Relaxed structures from a DFT study of these cases:
- a Ga dangling bond (backed by three N) with added O near the interface of Si3N4 on the polar faces of GaN
- a Ga dangling bond (backed by three N) near the interface of Si3N4 on the polar faces of GaN

They can include metastable forms and reference structures, such as a clean host or a free molecule. Learned potentials proposed many of the starting structures, and made any amorphous part.

A periodic cell (Ga75H20N146OSi50, charge -1), relaxed in r2SCAN:
292
Lattice="11.4786 0 0 -0.4415 11.4701 0 -0.2932 -0.2245 23.9293" pbc="T T T"
H 7.236 10.305 0.016
N 10.161 1.235 0.443
N 0.031 6.631 0.553
N 9.184 4.411 0.68
N 1.689 0.433 0.846
N 6.997 1.97 0.799
N 3.843 2.72 0.841
N 0.761 3.568 0.843
N 6.138 4.985 0.763
N 2.17 8.856 0.826
N 10.54 9.636 0.778
N 4.31 11.093 0.784
N 3.059 5.777 0.866
N 8.305 7.358 0.922
N 5.266 8.078 0.887
N 7.419 10.405 1.005
Ga 8.743 2.503 1.243
Ga 10.135 7.84 1.345
Ga 9.233 10.975 1.306
Ga 6.534 0.276 1.443
Ga 3.379 0.905 1.447
Ga 0.403 1.68 1.355
Ga 5.695 3.176 1.403
Ga 10.949 4.877 1.418
Ga 4.756 6.261 1.409
Ga 1.784 7.028 1.362
Ga 0.843 10.181 1.377
Ga 2.583 4.086 1.462
Ga 7.849 5.563 1.458
Ga 7 8.616 1.549
Ga 3.92 9.339 1.483
N 0.355 1.739 3.334
N 8.797 2.505 3.267
N 10.966 4.829 3.339
N 1.693 7.083 3.349
N 10.105 7.842 3.308
N 9.22 10.935 3.289
N 6.537 0.196 3.395
N 3.478 0.946 3.4
N 5.656 3.26 3.366
N 2.569 4 3.405
N 7.876 5.547 3.38
N 4.816 6.313 3.381
N 3.912 9.359 3.403
N 0.816 10.117 3.353
N 7.003 8.609 3.455
Ga 1.683 0.447 3.976
Ga 10.09 1.234 3.985
Ga 7.014 1.994 3.956
Ga 3.903 2.735 4.023
Ga 0.802 3.507 3.995
Ga 9.211 4.265 3.984
Ga 6.103 5.028 4.021
Ga 3.026 5.802 3.983
Ga -0.052 6.597 4.015
Ga 8.35 7.333 4.016
Ga 2.124 8.855 4.012
Ga 10.529 9.642 3.967
Ga 7.457 10.423 4
Ga 4.349 11.153 4.045
Ga 5.231 8.079 4.054
N 1.689 0.45 5.949
N 10.088 1.216 5.947
N 7.006 1.981 5.928
N 9.215 4.269 5.937
N 3.022 5.794 5.948
N 10.524 9.636 5.923
N 3.903 2.743 5.972
N 0.808 3.504 5.95
N 6.114 5.027 5.962
N -0.067 6.57 5.96
N 8.339 7.337 5.956
N 5.229 8.085 5.988
N 2.134 8.862 5.957
N 7.453 10.405 5.95
N 4.351 11.149 5.985
Ga 6.565 0.2 6.602
Ga 3.457 0.959 6.598
Ga 0.375 1.724 6.612
Ga 8.76 2.486 6.587
Ga 5.675 3.238 6.594
Ga 2.572 4.014 6.608
Ga 10.98 4.777 6.601
Ga 7.882 5.546 6.569
Ga 4.781 6.292 6.607
Ga 1.711 7.074 6.592
Ga 10.101 7.865 6.598
Ga 7.002 8.621 6.585
Ga 3.897 9.363 6.604
Ga 0.808 10.136 6.598
Ga 9.213 10.902 6.604
N 3.47 0.96 8.539
N 8.754 2.489 8.537
N 5.668 3.23 8.543
N 7.875 5.554 8.505
N 1.714 7.07 8.528
N 10.106 7.88 8.54
N 6.993 8.624 8.528
N 3.895 9.348 8.538
N 6.559 0.184 8.561
N 0.38 1.712 8.581
N 2.565 4.003 8.571
N 10.995 4.769 8.558
N 4.779 6.279 8.553
N 0.815 10.124 8.554
N 9.211 10.897 8.556
Ga 9.201 4.29 9.141
Ga 8.329 7.346 9.126
Ga 1.729 0.423 9.203
Ga 10.074 1.211 9.19
Ga 6.991 1.969 9.2
Ga 3.899 2.739 9.215
Ga 6.122 5.01 9.169
Ga 3.002 5.787 9.218
Ga -0.053 6.586 9.15
Ga 5.229 8.076 9.153
Ga 2.136 8.844 9.208
Ga 7.453 10.392 9.222
Ga 4.329 11.129 9.171
Ga 0.825 3.481 9.265
Ga 10.541 9.66 9.266
N 8.33 7.368 11.036
N 1.773 0.401 11.136
N 10.046 1.236 11.129
N 9.191 4.333 11.062
N 6.128 4.979 11.117
N -0.056 6.605 11.067
N 5.233 8.041 11.086
N 2.149 8.815 11.147
N 4.298 11.082 11.101
N 6.992 1.956 11.166
N 3.897 2.747 11.162
N 2.981 5.778 11.164
N 7.457 10.397 11.193
N 0.807 3.444 11.313
N 10.547 9.704 11.251
Ga 6.486 0.146 11.744
Ga 8.769 2.559 11.716
Ga 10.957 4.842 11.682
Ga 7.858 5.62 11.722
Ga 4.778 6.244 11.719
Ga 10.084 7.882 11.723
Ga 6.99 8.59 11.716
Ga 3.498 0.943 11.83
Ga 0.365 1.552 11.76
Ga 5.66 3.208 11.79
Ga 1.671 7.062 11.847
Ga 3.914 9.283 11.763
Ga 2.595 4.018 11.948
Ga 0.906 10.105 11.939
Ga 9.198 10.997 11.956
O 0.087 0.348 13.248
H 3.652 1.095 13.416
N 6.035 0.004 13.566
N 8.942 2.949 13.57
N 10.782 5.227 13.592
N 8.059 5.78 13.632
N 4.961 6.106 13.616
N 9.962 7.839 13.622
N 6.939 8.273 13.601
N 2.925 4.232 13.815
N 1.373 7.234 13.757
N 4.008 8.736 13.759
N 5.538 3.127 13.858
N 1.488 9.944 13.884
N 8.939 -0.009 13.977
H -0.036 4.555 14.033
H 6.507 3.357 14.105
Si 9.137 4.587 14.087
H 4.267 9.672 14.116
Si 8.37 7.428 14.154
Si 5.436 7.623 14.205
Si -0.234 6.874 14.266
Si 4.524 4.635 14.359
H 0.423 2.583 14.549
Si 2.293 8.508 14.519
H 9.221 10.959 14.54
Si 0.429 11.088 14.516
Si 5.514 1.315 14.624
Si 6.888 11.18 14.644
Si 8.775 1.715 14.742
N 0.493 3.422 15.116
N 7.185 1.385 15.302
Si 2.155 3.824 15.285
N 1.375 0.929 15.498
N 10.665 10.647 15.682
N 9.179 4.363 15.755
N 4.604 0.39 15.941
N 3.316 2.611 15.869
N 5.646 7.643 15.914
N 8.457 7.867 15.86
N 6.557 10.159 15.94
N 10.02 1.855 15.95
N -0.386 6.801 16.01
N 4.673 4.754 16.084
Si 10.574 3.471 16.178
N 2.733 8.163 16.205
Si -0.197 0.805 16.354
Si 2.878 1.012 16.352
N 1.945 5.226 16.381
H 9.047 5.17 16.351
Si 7.013 8.573 16.447
Si 9.834 7.644 16.889
Si 4.316 7.933 16.904
Si 5.253 10.837 16.947
Si 4.47 3.255 16.979
H 6.388 2.035 17.064
Si 0.506 5.757 17.144
Si 3.44 5.357 17.194
Si -0.121 10.236 17.246
N 1.531 10.415 17.198
N 11.059 4.214 17.614
N 4.311 9.535 17.623
N 5.666 2.326 17.73
Si 2.553 9.273 17.694
H 6.819 6.063 17.836
N 10.467 8.952 17.891
N -0.18 0.328 18.012
N 2.524 1.389 17.983
N 9.411 6.481 18.076
N 4.034 6.676 18.085
N 6.872 0.107 18.183
N 3.478 3.987 18.205
N 7.114 8.751 18.158
H 2.099 0.611 18.46
N 0.633 6.724 18.596
H 8.748 2.142 18.66
Si 7.947 6.013 18.78
Si 7.392 10.344 18.881
Si 2.637 2.75 18.966
Si 5.933 1.259 19.149
Si 10.063 3.885 19.06
N 9.631 2.207 19.161
N 8.355 4.438 19.316
Si 10.359 0.676 19.417
Si 10.582 6.522 19.358
N 2.157 8.809 19.409
N 8.995 10.648 19.504
Si 10.172 9.309 19.584
Si 6.507 8.117 19.717
Si 4.27 6.269 19.812
N 4.98 -0.054 19.964
N 1.262 3.031 19.994
Si 1.624 7.25 19.961
N 10.917 4.987 20.084
N 3.769 2.325 20.169
N 5.429 4.903 20.163
N 7.516 6.862 20.248
N 2.571 5.837 20.3
N 9.918 7.793 20.289
N 4.904 7.906 20.274
N 6.641 9.747 20.318
N 6.394 2.479 20.361
Si 7.111 4.05 20.416
N 2.152 0.311 20.553
Si 1.112 4.656 20.627
N -0.006 9.885 20.601
Si 1.734 10.052 20.603
Si 3.78 0.755 20.81
Si 4.893 3.372 20.755
Si 4.788 9.731 20.807
Si 1.128 1.589 21.071
H -0.381 10.686 21.123
N 10.988 0.926 21.15
Si 8.717 7.393 21.45
H 0.169 8.23 21.52
N 0.705 7.362 21.58
N 3.157 9.872 21.704
Si 7.274 10.094 21.91
N 8.366 0.29 22.142
N 7.37 4.305 22.163
N 0.767 4.832 22.337
N 8.223 8.752 22.324
N 4.53 3.643 22.422
N 9.551 6.04 22.363
N 5.549 10.148 22.411
H 7.56 0.829 22.479
N 4.097 0.945 22.488
Si 9.807 1.26 22.49
N 10.123 3.037 22.524
N 1.678 2.301 22.554
H 5.51 6.128 22.567
Si -0.165 6.242 22.654
Si 8.973 4.405 22.826
Si 5.799 4.728 22.938
Si 3.436 2.412 23.045
Si 0.382 3.352 23.049
Si 4.068 10.829 22.96
H 1.935 8.627 23.733
H 10.168 9.39 23.686
H 7.963 7.284 23.839
H 5.011 7.906 23.796

A periodic cell (Ga75H20N146OSi50, net moment 1 μB), relaxed in r2SCAN:
292
Lattice="11.4786 0 0 -0.4415 11.4701 0 -0.2932 -0.2245 23.9293" pbc="T T T"
H 7.258 10.288 0.019
N 10.163 1.232 0.443
N 0.036 6.63 0.543
N 9.183 4.405 0.687
N 1.691 0.433 0.833
N 6.996 1.967 0.786
N 3.84 2.715 0.84
N 0.764 3.568 0.836
N 6.133 4.981 0.765
N 2.174 8.855 0.826
N 10.544 9.634 0.777
N 4.303 11.093 0.78
N 3.063 5.777 0.855
N 8.308 7.355 0.927
N 5.27 8.077 0.89
N 7.422 10.402 1.008
Ga 8.739 2.5 1.255
Ga 10.138 7.84 1.35
Ga 9.238 10.97 1.315
Ga 6.535 0.274 1.441
Ga 0.408 1.679 1.358
Ga 5.696 3.171 1.41
Ga 10.952 4.875 1.421
Ga 4.754 6.263 1.419
Ga 1.79 7.029 1.365
Ga 0.848 10.182 1.381
Ga 3.376 0.902 1.458
Ga 2.587 4.09 1.466
Ga 7.848 5.562 1.464
Ga 3.923 9.337 1.49
Ga 7.002 8.613 1.56
N 0.365 1.743 3.33
N 8.802 2.506 3.266
N 10.974 4.833 3.337
N 1.701 7.087 3.347
N 10.114 7.843 3.308
N 9.229 10.937 3.289
N 6.543 0.197 3.391
N 3.485 0.949 3.403
N 5.662 3.262 3.366
N 2.577 4.006 3.405
N 7.88 5.55 3.381
N 4.82 6.317 3.387
N 3.92 9.363 3.406
N 0.826 10.122 3.351
N 7.008 8.612 3.46
Ga 1.691 0.449 3.982
Ga 10.099 1.237 3.984
Ga 7.018 1.995 3.959
Ga 3.909 2.739 4.027
Ga 0.811 3.511 3.996
Ga 9.218 4.27 3.983
Ga 6.108 5.031 4.025
Ga 3.031 5.808 3.994
Ga -0.042 6.6 4.018
Ga 8.357 7.336 4.019
Ga 2.133 8.859 4.016
Ga 10.54 9.645 3.968
Ga 7.464 10.427 4.002
Ga 5.238 8.084 4.064
Ga 4.357 11.155 4.052
N 1.705 0.457 5.947
N 10.102 1.225 5.941
N 7.015 1.986 5.925
N 0.821 3.512 5.949
N 9.227 4.279 5.931
N 10.54 9.641 5.92
N 7.466 10.412 5.947
N 3.914 2.753 5.974
N 6.124 5.035 5.965
N 3.032 5.805 5.958
N -0.051 6.576 5.963
N 8.349 7.346 5.955
N 5.239 8.096 5.997
N 2.147 8.869 5.959
N 4.365 11.154 5.991
Ga 6.582 0.204 6.606
Ga 3.472 0.966 6.599
Ga 0.391 1.73 6.607
Ga 8.771 2.495 6.575
Ga 5.687 3.245 6.593
Ga 2.583 4.024 6.609
Ga 10.993 4.784 6.598
Ga 7.895 5.556 6.567
Ga 4.794 6.303 6.611
Ga 1.723 7.09 6.606
Ga 10.114 7.871 6.594
Ga 7.017 8.632 6.59
Ga 3.904 9.37 6.62
Ga 0.823 10.144 6.601
Ga 9.228 10.907 6.597
N 3.496 0.973 8.54
N 8.765 2.506 8.518
N 5.685 3.243 8.546
N 7.891 5.567 8.503
N 1.73 7.095 8.549
N 10.121 7.884 8.531
N 7.013 8.64 8.534
N 9.237 10.905 8.539
N 6.586 0.19 8.566
N 0.406 1.722 8.571
N 2.58 4.018 8.579
N 11.01 4.776 8.557
N 4.796 6.294 8.561
N 3.901 9.359 8.558
N 0.836 10.143 8.551
Ga 9.214 4.298 9.131
Ga -0.043 6.594 9.143
Ga 8.347 7.359 9.123
Ga 1.754 0.434 9.209
Ga 10.089 1.224 9.159
Ga 7.012 1.977 9.188
Ga 3.917 2.751 9.203
Ga 6.142 5.024 9.158
Ga 3.019 5.806 9.21
Ga 5.249 8.095 9.154
Ga 7.497 10.406 9.237
Ga 4.355 11.141 9.169
Ga 0.836 3.485 9.258
Ga 2.134 8.878 9.256
Ga 10.565 9.667 9.258
N 8.345 7.375 11.038
N 1.835 0.445 11.136
N 10.055 1.282 11.069
N 9.202 4.346 11.058
N 6.149 4.998 11.115
N -0.045 6.602 11.064
N 5.258 8.062 11.094
N 4.344 11.094 11.104
N 7.006 1.968 11.162
N 3.925 2.774 11.168
N 3.003 5.802 11.172
N 2.122 8.879 11.213
N 10.573 9.676 11.211
N 7.534 10.418 11.207
N 0.827 3.457 11.321
Ga 6.549 0.139 11.724
Ga 8.791 2.562 11.691
Ga 10.968 4.844 11.664
Ga 7.882 5.633 11.712
Ga 4.807 6.267 11.7
Ga 10.104 7.893 11.702
Ga 7.029 8.625 11.709
Ga 3.916 9.297 11.745
Ga 3.547 0.957 11.808
Ga 0.37 1.542 11.764
Ga 5.694 3.229 11.758
Ga 1.671 7.095 11.813
Ga 2.611 4.032 11.888
Ga 9.364 11.049 12.001
Ga 0.808 10.251 12.094
O 0.025 0.171 13.043
H 3.797 1.137 13.417
N 6.089 -0.02 13.549
N 8.952 2.935 13.561
N 10.778 5.199 13.594
N 8.069 5.774 13.64
N 4.993 6.101 13.614
N 9.997 7.817 13.618
N 6.977 8.274 13.602
N 2.976 4.253 13.839
N 1.417 7.088 13.76
N 4.057 8.669 13.761
N 5.572 3.139 13.876
N 8.966 0.001 14.01
H -0.04 4.521 14.001
N 1.572 9.771 13.994
H 6.552 3.36 14.095
Si 9.137 4.565 14.081
Si 8.4 7.422 14.149
H 4.256 9.612 14.13
Si 5.49 7.621 14.203
Si -0.229 6.832 14.265
Si 4.614 4.645 14.384
H 0.479 2.568 14.537
Si 2.387 8.327 14.504
H 9.293 10.981 14.514
Si 5.572 1.31 14.55
Si 6.926 11.172 14.645
Si 8.8 1.696 14.727
N 0.524 3.388 15.136
Si 0.812 10.61 15.193
N 7.202 1.386 15.296
Si 2.123 3.931 15.312
N 1.468 0.815 15.503
N 10.623 10.62 15.729
N 9.182 4.333 15.753
N 4.616 0.466 15.894
N 10.061 1.835 15.938
N 3.305 2.758 15.856
N 5.685 7.634 15.919
N 8.465 7.868 15.86
N 6.547 10.163 15.941
N -0.398 6.793 16.019
N 4.716 4.818 16.107
Si 10.579 3.454 16.18
N 2.796 8.017 16.194
Si -0.156 0.781 16.298
Si 2.979 1.151 16.258
H 9.034 5.133 16.354
N 1.937 5.265 16.41
Si 7.027 8.583 16.447
Si 9.798 7.596 16.907
Si 4.369 7.926 16.918
N 1.29 10.053 16.878
Si 5.244 10.865 16.923
Si 4.536 3.335 16.994
H 6.398 2.039 17.051
Si 3.442 5.398 17.215
Si 0.474 5.761 17.165
Si -0.345 10.19 17.324
N 4.229 9.578 17.534
N 11.064 4.207 17.611
Si 2.49 9.173 17.593
N 5.676 2.339 17.717
H 6.806 6.042 17.839
N 2.575 1.357 17.914
N -0.138 0.315 18.03
N 10.317 8.907 17.964
N 9.392 6.437 18.094
N 4.069 6.688 18.115
N 6.843 0.114 18.175
N 3.476 3.987 18.186
N 7.08 8.759 18.16
H 1.928 0.66 18.263
N 0.597 6.739 18.599
H 8.734 2.132 18.665
Si 7.921 5.988 18.797
Si 2.656 2.72 18.944
Si 7.363 10.354 18.884
N 9.636 2.2 19.13
Si 10.052 3.88 19.056
Si 5.907 1.262 19.159
N 8.347 4.42 19.333
N 2.093 8.847 19.333
Si 10.355 0.679 19.435
Si 10.556 6.51 19.384
N 8.969 10.667 19.511
Si 6.498 8.12 19.728
Si 10.104 9.292 19.659
Si 4.275 6.273 19.84
Si 1.6 7.265 19.946
N 4.969 -0.071 19.953
N 1.286 3.021 19.966
N 3.809 2.295 20.115
N 10.919 4.971 20.078
N 5.42 4.892 20.162
N 2.561 5.852 20.27
N 7.492 6.852 20.254
N 9.891 7.766 20.332
N 4.889 7.919 20.282
N 6.632 9.751 20.322
N 6.395 2.468 20.365
Si 7.113 4.03 20.439
N 2.134 0.319 20.5
Si 1.114 4.649 20.616
N -0.035 9.884 20.614
Si 1.71 10.062 20.582
Si 3.766 0.734 20.796
Si 4.892 3.36 20.759
Si 4.774 9.733 20.809
N 10.982 0.93 21.145
Si 1.121 1.591 21.061
H -0.393 10.695 21.134
Si 8.686 7.366 21.481
H 0.166 8.229 21.527
N 0.702 7.362 21.564
N 3.129 9.877 21.675
Si 7.252 10.094 21.922
N 8.357 0.284 22.154
N 7.361 4.296 22.174
N 0.769 4.826 22.323
N 8.193 8.743 22.324
N 4.514 3.632 22.414
N 9.543 6.022 22.368
N 5.522 10.146 22.406
H 7.561 0.818 22.525
N 4.071 0.937 22.47
Si 9.798 1.256 22.511
N 1.673 2.299 22.537
N 10.118 3.032 22.522
H 5.492 6.113 22.56
Si -0.165 6.235 22.656
Si 8.967 4.392 22.842
Si 5.785 4.718 22.949
Si 0.377 3.35 23.047
Si 4.045 10.827 22.963
Si 3.425 2.403 23.051
H 1.939 8.627 23.733
H 10.18 9.393 23.686
H 7.958 7.283 23.846
H 5.015 7.904 23.8

A periodic cell (Ga75H20N146OSi50, charge -1), relaxed in r2SCAN:
292
Lattice="11.4786 0 0 -0.4415 11.4701 0 -0.2932 -0.2245 23.9293" pbc="T T T"
H 7.255 10.298 0.017
N 10.162 1.231 0.444
N 0.035 6.629 0.542
N 9.183 4.404 0.685
N 1.691 0.433 0.834
N 6.996 1.967 0.788
N 3.84 2.715 0.838
N 0.763 3.568 0.836
N 6.135 4.982 0.762
N 2.173 8.855 0.824
N 10.544 9.635 0.776
N 4.305 11.091 0.779
N 3.063 5.778 0.853
N 8.308 7.356 0.924
N 5.27 8.078 0.887
N 7.422 10.403 1.006
Ga 8.74 2.5 1.253
Ga 10.139 7.84 1.347
Ga 9.238 10.972 1.314
Ga 6.534 0.274 1.441
Ga 0.408 1.679 1.356
Ga 5.695 3.172 1.406
Ga 10.952 4.876 1.418
Ga 4.755 6.262 1.415
Ga 1.789 7.028 1.362
Ga 0.848 10.182 1.38
Ga 3.377 0.902 1.455
Ga 2.587 4.09 1.462
Ga 7.848 5.562 1.46
Ga 3.923 9.337 1.489
Ga 7.002 8.615 1.556
N 0.365 1.744 3.329
N 8.802 2.509 3.264
N 10.974 4.835 3.334
N 1.701 7.089 3.344
N 10.114 7.846 3.305
N 0.825 10.123 3.35
N 9.229 10.939 3.288
N 6.543 0.199 3.39
N 3.485 0.951 3.4
N 5.662 3.265 3.363
N 2.577 4.008 3.401
N 7.881 5.553 3.377
N 4.821 6.32 3.383
N 3.92 9.364 3.404
N 7.008 8.614 3.456
Ga 1.692 0.452 3.982
Ga 10.099 1.239 3.985
Ga 7.018 1.997 3.959
Ga 3.909 2.741 4.025
Ga 0.811 3.513 3.995
Ga 9.218 4.272 3.982
Ga 6.109 5.034 4.023
Ga 3.031 5.81 3.992
Ga -0.042 6.603 4.018
Ga 8.357 7.339 4.018
Ga 2.133 8.862 4.016
Ga 10.54 9.647 3.969
Ga 7.464 10.429 4.003
Ga 5.238 8.086 4.064
Ga 4.357 11.157 4.053
N 1.705 0.461 5.945
N 10.102 1.229 5.941
N 7.015 1.99 5.922
N 0.821 3.517 5.945
N 9.227 4.284 5.928
N 10.54 9.646 5.919
N 7.466 10.417 5.946
N 3.914 2.757 5.97
N 6.125 5.04 5.96
N 3.032 5.81 5.953
N -0.051 6.581 5.959
N 8.349 7.351 5.953
N 5.24 8.101 5.994
N 2.147 8.875 5.956
N 4.365 11.158 5.989
Ga 6.581 0.209 6.609
Ga 3.472 0.971 6.602
Ga 0.392 1.736 6.61
Ga 8.771 2.5 6.577
Ga 5.687 3.25 6.595
Ga 2.583 4.029 6.611
Ga 10.993 4.789 6.601
Ga 7.895 5.56 6.569
Ga 4.795 6.307 6.612
Ga 1.723 7.095 6.607
Ga 10.114 7.876 6.597
Ga 7.017 8.636 6.593
Ga 3.904 9.375 6.623
Ga 0.823 10.149 6.605
Ga 9.228 10.911 6.601
N 3.496 0.98 8.539
N 8.764 2.512 8.516
N 5.685 3.249 8.54
N 7.892 5.574 8.5
N 1.729 7.104 8.544
N 10.121 7.892 8.531
N 7.014 8.647 8.533
N 9.237 10.911 8.54
N 6.586 0.196 8.565
N 0.406 1.729 8.569
N 2.58 4.025 8.571
N 11.011 4.782 8.553
N 4.798 6.301 8.554
N 3.901 9.365 8.556
N 0.835 10.149 8.551
Ga 9.215 4.305 9.136
Ga -0.041 6.601 9.148
Ga 8.347 7.365 9.129
Ga 1.754 0.442 9.216
Ga 10.089 1.231 9.161
Ga 7.01 1.985 9.196
Ga 3.917 2.76 9.212
Ga 6.141 5.029 9.164
Ga 3.019 5.813 9.215
Ga 5.249 8.101 9.16
Ga 7.495 10.413 9.246
Ga 4.354 11.148 9.177
Ga 0.841 3.493 9.267
Ga 2.135 8.884 9.264
Ga 10.566 9.674 9.267
N 8.346 7.382 11.039
N 1.833 0.454 11.138
N 10.053 1.29 11.066
N 9.203 4.353 11.059
N 6.149 5.004 11.11
N -0.045 6.61 11.063
N 5.259 8.071 11.093
N 4.341 11.103 11.107
N 7.005 1.976 11.162
N 3.923 2.785 11.162
N 3.002 5.815 11.157
N 2.123 8.888 11.213
N 10.575 9.684 11.216
N 7.531 10.427 11.211
N 0.827 3.467 11.309
Ga 6.545 0.15 11.735
Ga 8.788 2.569 11.695
Ga 10.973 4.85 11.668
Ga 7.878 5.638 11.718
Ga 4.802 6.271 11.708
Ga 10.106 7.899 11.71
Ga 7.028 8.631 11.717
Ga 3.546 0.975 11.814
Ga 0.37 1.556 11.765
Ga 5.686 3.236 11.775
Ga 1.675 7.1 11.823
Ga 3.917 9.304 11.756
Ga 2.609 4.053 11.928
Ga 9.366 11.061 12.012
Ga 0.814 10.262 12.109
O 0.017 0.189 13.042
H 3.791 1.144 13.421
N 6.077 -0.006 13.556
N 8.961 2.936 13.561
N 10.792 5.201 13.595
N 8.084 5.775 13.638
N 5.008 6.101 13.607
N 9.999 7.823 13.621
N 6.982 8.276 13.604
N 2.946 4.265 13.803
N 1.406 7.123 13.753
N 4.062 8.676 13.76
N 5.563 3.145 13.858
N 8.955 0.008 14.016
H -0.02 4.526 14.006
N 1.592 9.805 13.995
H 6.532 3.378 14.105
Si 9.15 4.568 14.08
Si 8.404 7.422 14.147
H 4.264 9.616 14.135
Si 5.493 7.609 14.199
Si -0.216 6.841 14.261
Si 4.55 4.647 14.351
H 0.466 2.55 14.527
Si 2.383 8.34 14.496
H 9.278 10.986 14.523
Si 5.54 1.325 14.563
Si 8.792 1.704 14.734
Si 6.912 11.188 14.653
N 0.534 3.365 15.129
Si 0.823 10.617 15.202
N 7.191 1.398 15.301
Si 2.163 3.881 15.259
N 1.465 0.816 15.525
N 9.198 4.328 15.749
N 10.627 10.615 15.728
N 4.614 0.432 15.912
N 10.056 1.829 15.945
N 3.345 2.708 15.85
N 5.686 7.631 15.917
N 8.467 7.864 15.861
N 6.549 10.163 15.943
N -0.394 6.788 16.019
N 4.692 4.809 16.087
Si 10.597 3.444 16.171
N 2.794 8.019 16.189
Si -0.155 0.778 16.302
Si 2.977 1.147 16.29
H 9.052 5.125 16.354
N 1.935 5.229 16.392
Si 7.027 8.581 16.441
Si 9.803 7.588 16.902
Si 4.365 7.911 16.912
N 1.292 10.048 16.888
Si 5.237 10.849 16.925
H 6.389 2.032 17.05
Si 4.516 3.316 16.978
Si 0.489 5.742 17.148
Si 3.433 5.375 17.197
Si -0.346 10.184 17.323
N 11.064 4.195 17.61
Si 2.495 9.164 17.59
N 4.236 9.557 17.551
N 5.675 2.339 17.721
H 6.801 6.037 17.84
N 2.575 1.335 17.945
N -0.151 0.304 18.033
N 10.319 8.899 17.965
N 9.39 6.43 18.09
N 4.056 6.672 18.106
N 6.846 0.105 18.179
N 3.479 3.985 18.198
N 7.085 8.753 18.158
H 2.001 0.607 18.344
H 8.746 2.121 18.639
N 0.602 6.725 18.593
Si 7.921 5.981 18.793
Si 2.654 2.718 18.94
Si 7.364 10.346 18.883
Si 10.053 3.871 19.05
Si 5.912 1.26 19.148
N 9.63 2.191 19.139
N 8.345 4.414 19.331
N 2.092 8.839 19.338
Si 10.352 0.67 19.434
Si 10.559 6.501 19.372
N 8.968 10.655 19.521
Si 6.495 8.111 19.72
Si 10.106 9.283 19.657
Si 4.268 6.26 19.824
Si 1.6 7.256 19.941
N 4.968 -0.072 19.956
N 1.278 3.014 19.968
N 3.787 2.299 20.139
N 10.915 4.964 20.077
N 5.422 4.889 20.169
N 2.558 5.846 20.278
N 7.492 6.847 20.251
N 9.895 7.756 20.327
N 4.887 7.908 20.275
N 6.628 9.741 20.32
N 6.388 2.462 20.368
Si 7.108 4.025 20.433
N 2.133 0.306 20.521
Si 1.112 4.642 20.611
N -0.036 9.875 20.62
Si 1.71 10.05 20.588
Si 3.766 0.734 20.798
Si 4.887 3.357 20.757
Si 4.773 9.726 20.803
N 10.981 0.924 21.149
Si 1.122 1.587 21.06
H -0.394 10.689 21.136
Si 8.687 7.36 21.473
H 0.164 8.224 21.526
N 0.702 7.358 21.566
N 3.133 9.864 21.681
Si 7.253 10.084 21.916
N 8.357 0.275 22.154
N 7.362 4.29 22.173
N 0.767 4.822 22.322
N 8.197 8.735 22.323
N 4.517 3.629 22.418
N 9.542 6.018 22.368
N 5.525 10.138 22.407
H 7.558 0.812 22.514
N 4.073 0.931 22.475
Si 9.799 1.251 22.505
N 1.672 2.295 22.54
N 10.117 3.027 22.523
H 5.496 6.114 22.561
Si -0.166 6.232 22.65
Si 8.966 4.389 22.838
Si 5.787 4.716 22.942
Si 3.426 2.4 23.047
Si 0.377 3.346 23.044
Si 4.047 10.82 22.959
H 1.94 8.628 23.731
H 10.179 9.393 23.684
H 7.96 7.287 23.843
H 5.015 7.906 23.797
